DFT results

bixbyite yttria, Si–Ca complex (Si_{Y}–Ca_{Y}), defect charge +1, C1 point symmetry | RPBE at r2SCAN's lattice | interatomic distance d_Si–O from the defect Si, averaged over 4 adjacent O atoms: 1.694 Å
A-type lanthana, Si–Ge complex (Si_{La}–Ge_{La}), charge state 0, C1 symmetry, close to Cs | RPBE at r2SCAN's lattice | interatomic distance d_Si–O from the defect Si, averaged over 4 adjacent O atoms: 1.670 Å